In the lab, unstrained SiC (3C, F-43m) shows a smallest direct gap of 6.0 eV (298 K).
Q: What does HSE06 give for 4H-SiC (P63mc) (-0.8% biaxial strain in the (11-20) plane)?
A: The calculated direct gap E_g,dir is 4.429 eV.